Simulation summary

CdZnTe₂ (R3m, rhombohedral) was studied in r2SCAN + spin-orbit coupling, where its intrinsic S at 600 K equals -547 uV/K and its intrinsic S at 900 K equals -369 uV/K.

Within HSE06 + spin-orbit coupling, Mg₂TiTa₂N₆ (C2/m, monoclinic) is found to have an intrinsic S at 900 K of -41 uV/K.

Within r2SCAN + spin-orbit coupling, NaNiIO₆ (P312, trigonal) (remark: The holes are so heavy that they may hop rather than move in bands, which the calculation assumes) is found to have an intrinsic S at 900 K of -148 uV/K.

Within HSE06 + spin-orbit coupling, zirconium diarsenide (ZrAs₂) (Pnma, orthorhombic) is found to have an intrinsic Seebeck coefficient along the a axis at 300 K of -26 uV/K, an intrinsic Seebeck coefficient along the a axis at 600 K of -41 uV/K, an intrinsic Seebeck coefficient along the a axis at 900 K of -45 uV/K, a Seebeck coefficient along b at zero doping and T = 300 K of 20 uV/K, a Seebeck coefficient along b at zero doping and T = 600 K of 30 uV/K and a Seebeck coefficient along b at zero doping and T = 900 K of 35 uV/K.

In₂SnTe₄ (I4̄, tetragonal) was studied in HSE06 + spin-orbit coupling, where its intrinsic S at 600 K equals -79 uV/K and its intrinsic S at 900 K equals -56 uV/K.

K₂P₂S₆ (Immm, orthorhombic) was studied in r2SCAN + spin-orbit coupling, where its intrinsic Seebeck coefficient along the a axis at 900 K equals 191 uV/K, its Seebeck coefficient along b at zero doping and T = 900 K equals -702 uV/K and its intrinsic Seebeck coefficient along the c axis at 900 K equals -363 uV/K.

Within HSE06 + spin-orbit coupling, molybdenum dinitride (MoN₂) (P6₃/mmc, hexagonal) is found to have an intrinsic Seebeck coefficient along the a axis at 900 K of 61 uV/K and an intrinsic Seebeck coefficient along the c axis at 900 K of 732 uV/K.

SrAu₂O₄ (I4₁/a, tetragonal) was studied in r2SCAN + spin-orbit coupling, where its intrinsic S at 900 K equals -360 uV/K.